Computed values

[transition-state theory on optB88-vdW//r²SCAN+rVV10] amorphous SiO2 with 4.1 OH per nm², reaction O-H* + Ru(EtCp)2 → O-Ru(EtCp)* + EtCpH (Ru(EtCp)2 = bis(ethylcyclopentadienyl)ruthenium) at a full inhibitor layer of butyl(dimethylamino)dimethylsilane (bound by SiMe2(nBu)(NMe2) + H* → SiC6H15* + C2H7N; 2.1 per nm²), 1.45 nm² cell, gas at 10 Pa (remark: not checked against measurements; an unconfirmed saddle; one patch of a glass that a learned potential made; the separated products may be too high; the slab has a lower form; with estimated vibrations): log10(net TOF / s⁻¹) at 150 °C, without competing reactions = -22.4, log10(net TOF / s⁻¹) at 250 °C, without competing reactions = -18.5, log10(net TOF / s⁻¹) at 350 °C, without competing reactions = -16.0
[transition-state theory on optB88-vdW//r²SCAN+rVV10] clean W(110) surface, reaction Mo(NtBu)2(NMe2)2 → Mo(NtBu)(NMe2)2* + NtBu* (Mo(NtBu)2(NMe2)2 = bis(tert-butylimido)bis(dimethylamido)molybdenum) at a full inhibitor layer of pyridine (bound by pyridine → C5H4N* + ½ H2; 4.7 per nm²), less one molecule per cell,, 10 Pa gas pressure, 1.48 nm² cell (remark: not checked against measurements; from a constrained structure, not a true saddle; the final products' energy is unknown; the inhibitors move aside, over an unknown barrier; with estimated vibrations): log10(net TOF / s⁻¹) at 150 °C, without competing reactions = -55.4, log10(net TOF / s⁻¹) at 250 °C, without competing reactions = -46.1, log10(net TOF / s⁻¹) at 350 °C, without competing reactions = -39.7
[transition-state theory on r²SCAN+rVV10] a-HfO2 with an OH site density of 6.7 sites/nm², reaction O-H* + Hf(NEtMe)4 → O-Hf(NEtMe)3* + HNEtMe (Hf(NEtMe)4 = tetrakis(ethylmethylamido)hafnium) at a full inhibitor layer of acetylacetone (enol) (bound by Hacac + OH* → C5H7O2* + H2O; 3.3 per nm²), 10 Pa gas pressure, 1.19 nm² cell (remark: not checked against measurements; a surface atom is drawn up, over an unknown barrier; an unconfirmed saddle; crowded by its periodic images; one patch of a glass that a learned potential made; with estimated vibrations): log10(net TOF / s⁻¹) at 150 °C, without competing reactions = -21.9, log10(net TOF / s⁻¹) at 250 °C, without competing reactions = -19.1, log10(net TOF / s⁻¹) at 350 °C, without competing reactions = -17.2
[transition-state theory on r²SCAN+rVV10] amorphous Si3N4 with 4.3 NH2 and 4.3 NH per nm², reaction C2H2N3* + H* → triazole at a full inhibitor layer of 1,2,4-triazole (bound by triazole + NH2* → C2H2N3* + NH3; 3.4 per nm²), 1.16 nm² cell (remark: this method missed its lab check on layers' densities and losses; a higher saddle may lie on the way; its edge-sharing tetrahedra may be unusually reactive; one patch of a glass that a learned potential made; the loss may only thin the layer; the slab has a lower form): log10(net TOF / s⁻¹) at 150 °C, without competing reactions = -26.1, log10(net TOF / s⁻¹) at 250 °C, without competing reactions = -17.7, log10(net TOF / s⁻¹) at 350 °C, without competing reactions = -12.0, log10(net TOF / s⁻¹) at 450 °C, without competing reactions = -8.0
[transition-state theory on optB88-vdW//r²SCAN+rVV10] a-Al2O3 with an OH site density of 7.2 sites/nm², reaction O-H* + AlMe3 → O-AlMe2* + CH4 (AlMe3 = trimethylaluminium), 10 Pa gas pressure, 1.11 nm² cell (remark: r2SCAN+rVV10 missed its lab check on sticking probabilities; a lower path may exist; includes a surface proton's move; one patch of a glass that a learned potential made; the slab has a lower form): log10(net TOF / s⁻¹) at 150 °C, without competing reactions = 4.5, log10(net TOF / s⁻¹) at 250 °C, without competing reactions = 4.4, log10(net TOF / s⁻¹) at 350 °C, without competing reactions = 4.4, log10(net TOF / s⁻¹) at 450 °C, without competing reactions = 4.4
[transition-state theory on r²SCAN+rVV10] (0001)-oriented Ru with a (2×2) superstructure of hcp-bound O (one O per four surface Ru atoms), reaction MoO2Cl2 → MoOCl2* + O*, 10 Pa gas pressure, 1.01 nm² cell (remark: this method missed its lab check on sticking probabilities; a higher saddle may lie on the way; the product can fall back, so it assumes a further step that takes 1 s; with estimated vibrations): log10(net TOF / s⁻¹) at 150 °C, without competing reactions = -5.9, log10(net TOF / s⁻¹) at 250 °C, without competing reactions = -4.7, log10(net TOF / s⁻¹) at 350 °C, without competing reactions = -3.9, log10(net TOF / s⁻¹) at 450 °C, without competing reactions = -3.3
[transition-state theory on optB88-vdW//r²SCAN+rVV10] clean Cu(111) surface, reaction [C2H4S]H* + RuO4 → [C2H4S]ORuO2(OH)* at a full inhibitor layer of ethanethiol (bound by EtSH → C2H5S* + ½ H2; 6.1 per nm²), 10 Pa gas pressure, 1.48 nm² cell (remark: not checked against measurements; a product has no bond to the surface, and might desorb; each molecule is taken to wait as the bound ion; other bonds change too; the adsorbed precursor is ionized, so this holds only at about one per cell; with estimated vibrations): log10(net TOF / s⁻¹) at 150 °C, without competing reactions = -2.2, log10(net TOF / s⁻¹) at 250 °C, without competing reactions = -1.7, log10(net TOF / s⁻¹) at 350 °C, without competing reactions = -1.6